Computed values

CsSc<sub>10</sub>Te<sub>12</sub> (P2/m, #10); DFT-r2SCAN; shear modulus of elasticity: 18 GPa; Young's modulus: 45 GPa